First-principles data

Q: What does r²SCAN+rVV10 give for AlGeTe3 [P-31m, #162] (remark: without LO-TO splitting)?
A: The highest phonon wavenumber at q = 0 (without LO–TO splitting) is 293 cm^-1.

Q: What does LDA give for GaBN2 [P-4m2, #115]?
A: The V/N is 8.2 Å³ per atom.